a-InGaZnO4 at a low density of 4.75 g/cm³, O atom (bonded to 1 In and 2 Ga; 2.74 Å from the defect) at interstitial H (charge -1; as a hydroxyl; nearest metals Zn at 2.5 Å, In at 2.6 Å, Zn at 2.6 Å, In at 3.0 Å and Zn at 3.0 Å) | HSE06 on r²SCAN geometries (remark: such values missed their lab check; a learned potential made the glass; it may ionize in a larger cell; metals trap two of the electrons, and in HSE06 such forms are almost never as stable as charge +1) | ¹⁷O quadrupole coupling constant (C_Q): 4.98 MHz